crystal & space group & case & theory & remark & result \\
\hline
MnGa2Al6 & P-62m & - & HSE06 & without LO-TO splitting & ω$_{max}$(Γ) 339 cm^-1 \\
ZrGeSb & P4/nmm, #129 & uniaxial strain ∥ [001]: +1% & PBEsol & - & volume per atom 20.7 Å3/atom \\
CrNiF$_{6}$ & R$\bar{3}$, #148 & same cell size and shape as NiMoF$_{6}$ & PBEsol & - & total magnetic moment per atom 0.00 μ_B/atom \\
CuNiRu & I4mm, #107 & - & r2SCAN+rVV10 & - & E$_{form}$ 0.20 eV per atom \\